Calculated properties

| Compound | Symmetry | Functional | K0 [GPa] |
|---|---|---|---|
| Ni₂CuGa₄ | I4/mmm | SevenNet-l3i5 (machine-learned potential) | 118 |
| In3Al2NP4 | Imm2 | SevenNet-l3i5 (machine-learned potential) | 68 |